Computed values

At the HSE06 level, the (100) Y(SeO₃)F surface in P2₁/m (F-terminated, with Se beneath, from the bulk band edges) shows a valence band maximum below the vacuum level of 8.12 eV.

At the HSE06 level, the (100) surface of orthorhombic YFeO3 in Pnma (ending in 2 O over Y, from the bulk band edges) shows a valence band maximum below the vacuum level of 6.88 eV.

According to HSE06, the (213̄4) YScN₂ surface in R3̄m (YScN₂-terminated, with YScN₂ beneath, from the bulk band edges) has a valence band maximum below the vacuum level of 3.72 eV.

At the r²SCAN+U level, the (100) surface plane of Ni₂V₂O₇ (nickel pyrovanadate) in P2₁/c (O-terminated, with O beneath, from the bulk band edges) shows a valence band maximum below the vacuum level of 8.51 eV.

At the HSE06 level, the (101̄4) CaFe₂Sb₂(PO₄)₆ surface in R3̄ (terminated by half a layer of O, with 2 O and FeSb beneath, from the bulk band edges) shows a valence band maximum below the vacuum level of 8.79 eV.

According to HSE06, the (010) K₃NS₂O₆·H₂O surface in P1̄ (OH-terminated, with O beneath, from the bulk band edges) has a valence band maximum below the vacuum level of 6.66 eV.

At the r²SCAN+U level, the (110) Mn₃In₂Sb₃O₁₄ surface in C2/m (terminated by half a layer of O, with 2 O beneath, from the bulk band edges) shows a valence band maximum below the vacuum level of 6.18 eV.

At the HSE06 level, the (110) Ag₂SnTeSe₂ surface in Cmc2₁ (AgSnTeSe-terminated, with Ag beneath, from the bulk band edges) shows a valence band maximum below the vacuum level of 5.59 eV.

According to HSE06, the (001) orthorhombic calcium metaplumbate surface (terminated by 2 O, with O beneath, from the bulk band edges) has a valence band maximum below the vacuum level of 6.68 eV.

According to r²SCAN, the (134̄4) LiSbS₂ surface in R3̄ (terminated by 0.333333 Li (out of LiSbS₂), with Li₀.₆₆₆₆₆₇SbS₂ (out of LiSbS₂) and LiSbS₂ beneath, from the bulk band edges) has a valence band maximum below the vacuum level of 5.30 eV.

According to HSE06, the (001) Mg₂SnSiP₄ surface in I4̄ (terminated by half a layer of MgSn, with 2 P beneath, from the bulk band edges) has a valence band maximum below the vacuum level of 6.01 eV.

At the r²SCAN+U level, the (101) Mg₄MnO₅ surface in C2/m (Mg₄MnO₅-terminated, with Mg₄MnO₅ beneath, from the bulk band edges) shows a valence band maximum below the vacuum level of 3.72 eV.

At the r²SCAN level, the (001) β-beryllia surface (BeO-terminated, with BeO beneath, from the bulk band edges) shows a valence band maximum below the vacuum level of 7.53 eV.

At the HSE06 level, the (0001) surface of SrCa2P2 in P-3m1 (ending in Ca over P, from the bulk band edges) shows a valence band maximum below the vacuum level of 3.12 eV.

At the r²SCAN level, the (201̄) Ag₃P₁₁ surface in Cm (terminated by 2 P, with P and Ag beneath, from the bulk band edges) shows a valence band maximum below the vacuum level of 5.08 eV.

At the HSE06 level, the (210) cubic zinc peroxide surface (terminated by half a layer of O, with half a layer of Zn, half a layer of O, half a layer of O, half a layer of Zn, half a layer of O and O beneath, from the bulk band edges) shows a valence band maximum below the vacuum level of 6.46 eV.

At the HSE06 level, the (110) surface of CdIn2S4 in Fd-3m (ending in half a plane of S over half a plane of In, half a plane of S and CdInS2, from the bulk band edges) shows a valence band maximum below the vacuum level of 7.22 eV.

At the HSE06 level, the (201̄) monoclinic CoC₂O₄·2H₂O surface (terminated by 2 H, with O beneath, from the bulk band edges) shows a valence band maximum below the vacuum level of 6.04 eV.

At the HSE06 level, the (001) surface plane of MoTe₂ (molybdenum ditelluride) in Cmce (Te-terminated, with Mo, pattern: 1 of 2 that end so beneath, from the bulk band edges) shows a valence band maximum below the vacuum level of 5.15 eV. Measurements on MoTe2 (P63/mmc) find an ionisation energy of 4.9 eV ((0001) face, photoemission).

According to HSE06, the (100) surface plane of YAlO₃ (yttrium orthoaluminate) in Pnma (terminated by 2 O, with Y beneath, from the bulk band edges) has a valence band maximum below the vacuum level of 7.78 eV.

At the HSE06 level, the (101) surface of TlGaTe2 in I4/mcm (ending in Te over TlGa, from the bulk band edges) shows a valence band maximum below the vacuum level of 4.93 eV.

At the r²SCAN level, the (101̄1) Mg₂ZnO₃ surface in P3̄m1 (terminated by half a layer of Zn, with O beneath, from the bulk band edges) shows a valence band maximum below the vacuum level of 5.30 eV.

According to r²SCAN+rVV10, the (210) surface of rock-salt CaTe in Fm-3m (ending in half a plane of CaTe over CaTe, from the bulk band edges) has a valence band maximum below the vacuum level of 4.83 eV.

According to HSE06, the (111) Sr₂SnVO₆ surface in P2₁/c (terminated by O (out of 4 O), with 3 O (out of 4 O) and O beneath, from the bulk band edges) has a valence band maximum below the vacuum level of 6.30 eV.